Computed values

| Crystal | Space group | Case | lab value | Functional | Remark | Result |
|---|---|---|---|---|---|---|
| AlGa3N4 | No. 215 | under uniaxial strain of -0.5% in the [111] direction | Al0.25Ga0.75N (alloy): optical gap = 4.2 eV (film, nanostructure, 10 K, approximate absorption edge, waveguide layer in GaN quantum dot heterostructure, photoluminescence excitation) | HSE06@PBE | - | calculated energy gap 3.65 eV |
| InMgGe | No. 216 | - | - | PBEsol | without LO-TO splitting | highest-frequency Γ mode without LO–TO splitting 180 cm^-1 |
| Nb2AsP | Imm2 | +3% uniaxial strain along [010], other dimensions held | - | PBEsol | - | density of electronic states g(E) within roughly 0.2 eV on either side of the Fermi level 0.180 states/eV per atom; strain energy 13.26 meV atom⁻¹; uniaxial tensile stress (negative in compression) 8.841 GPa |
| VTaO5 | No. 31 | - | - | PBE | - | longest Ta–neighbour distance in the first coordination sphere 2.153 Å |
| BeNaAs | No. 194 | initial space group P63/mmc | - | PET-MAD-S 1.6 (machine-learned potential) | - | formation energy -0.54 eV/atom |
| Lu2GeSiO7 | Pm | - | - | r²SCAN | doubtful: it includes the strain energy of another functional's geometry | formation energy -3.22 eV/atom |
| Na6Sn2S7 | C2/c | - | - | PBE | - | min. Sn–1NN distance 2.390 Å; longest Sn–neighbour distance in the first coordination sphere 2.466 Å |
| MgZnO2 | C2/m | -3.6% uniaxial strain along [100], other dimensions held | - | PBEsol | - | strain energy 13.86 meV atom⁻¹; uniaxial tensile stress (negative in compression) -12.19 GPa |
| TaScO4 | No. 7 | - | - | PBEsol | - | lowest zone-centre optic mode frequency (negative when imaginary) 130.8 cm^-1; mean electronic dielectric constant ε∞ 5.623; direction-averaged n(0) 2.371 |
| Al2PAs | No. 160 | +1.2% equibiaxial strain in (0001) | - | WC | - | strain energy 3.275 meV atom⁻¹; direction-averaged in-plane stress σip (positive for tension) 1.995 GPa |
| GaIn3Te2Se2 | - | nanosheet, uniaxial strain εyy = +2%, y in-plane and ⊥ shortest lattice vector | - | PBEsol | doubtful | electron affinity (EA) 4.39 eV |
| Mg3ZnS4 | Pm-3m | on the lattice of Mg3ZnSe4 | - | PBE | doubtful | density of electronic states g(E) within roughly 0.2 eV on either side of the Fermi level 0.021 states/eV per atom |
| Hf2PbBaO6 | No. 123 | - | - | r²SCAN | doubtful | harmonic mean of the directional hole effective masses 1.543 mₑ |
| Ti3WSi4 | No. 25 | - | - | r²SCAN | - | length of lattice vector a 3.003 Å; b-axis length 8.127 Å; c-axis length 4.835 Å; theoretical density 6.188 g cm⁻³; nearest-neighbor distance averaged over all atoms 2.616 Å; min. Si–1NN distance 2.592 Å |
| tetragonal Fe2BaAs2 | No. 139 | -1.5% equibiaxial strain in (001) | - | PET-MAD-S 1.6 (machine-learned potential) | - | strain energy 3.640 meV atom⁻¹; direction-averaged in-plane stress σip (positive for tension) -1.964 GPa |
| Sn3Ge5 | No. 156 | +1% equibiaxial strain in (0001) | - | PBEsol | - | strain perpendicular to the (0001) plane -0.445 % |